Simulation summary

Compound, Symmetry, System, Method, Remark, Substitution energy [eV]
rhombohedral Sb2Se2Te, No. 160, "germanium substituting for antimony (Ge_Sb) (next to 6 Se), 1 in 14", HSE06+D3(BJ), doubtful: it includes the strain energy of another functional's geometry, 0.43
trigonal Sn2PtS3Se3, No. 156, "germanium substituting for tin (Ge_Sn) (site 2 of 2), 1 in 8", DFT (PBEsol), doubtful: it includes the strain energy of another functional's geometry, 0.68
Na2Al2SSe3, C2, "Sb substituting for S, 1 in 6", MACE-MPA-0 (machine-learned potential), -, 2.92
cubic SrPt4In, No. 216, "aluminum substituting for indium (Al_In), 1 in 4", DFT (PBEsol), -, 0.24